{"compound": "CsRbHCl", "space_group": "R3m", "method": "PBEsol+D3(BJ)", "computed smallest direct gap [eV]": 3.509}
{"compound": "NiBaGe(001)", "space_group": "Cmce", "system": "3.9 Å film", "method": "optPBE-vdW", "computed smallest direct gap [eV]": 0.431}
{"compound": "BiTlRbCs(010)", "space_group": "Imm2", "system": "9.4 Å film", "method": "HSE06", "computed smallest direct gap [eV]": 0.573}
{"compound": "KCO2H(100)", "space_group": "Cmcm", "system": "11.7 Å film", "method": "HSE06", "computed smallest direct gap [eV]": 6.281}
{"compound": "ZnAgPO4(100)", "space_group": "I-4", "system": "7.7 Å film", "method": "HSEsol", "computed smallest direct gap [eV]": 3.847}
{"compound": "Sc2Se3", "space_group": "Fddd", "measured": "band gap = 2.13 eV", "method": "HSE06", "computed smallest direct gap [eV]": 1.480}
{"compound": "beta-B2O3(010)", "system": "4.6 Å film", "method": "HISS", "computed smallest direct gap [eV]": 9.300}
{"compound": "GaZn2NO2(100)", "space_group": "Cmc2_1", "system": "4.8 Å film", "method": "HSE06", "computed smallest direct gap [eV]": 3.008}